First-principles data

At the WC level, the (311) facet of fcc Mg (6.8 Å slab) shows a work function of 3.55 eV. In experiments on Mg (P63/mmc), the work function is 3.7 eV (in vacuum).

According to r2SCAN meta-GGA, cubic K$_3$Bi (Fm-3m) has a density of 3.398 g/cm³, a mean distance to the nearest neighbour of 3.727 Å, a lattice constant a of 8.608 Å and a mean distance from K to its 8 nearest neighbours of 3.727 Å. Experiment gives it a = 8.805 Å (BiF3 type, high-temperature phase, above 673 K). Experiment gives K3Bi (hexagonal, P63/mmc) a density of 2.98 g/cm³ (calculated density).

According to DFT (PBEsol), the (010) facet of InGaAlAs$_3$ (Imm2) (6.2 Å slab) has an electron affinity of 4.86 eV.

At the DFT (PBEsol) level, TaN (P6$_3$/mmc) shows a density of states within about 0.4 eV of the Fermi level of 0.158 states/eV per atom.